Calculations on Al4AsSb3 [R3m] (+3% biaxial strain in the (0001) plane, other dimensions held) with DFT (PBEsol) yield a calculated smallest direct gap of 0.268 eV.
Calculations on Ta2NbWO8 [C2/m] (Immm order) with DFT (PBE) yield a density of states within about 0.4 eV of the Fermi level of 0.453 states/eV per atom and an energy relative to the C2/m order of -0.134 meV/atom.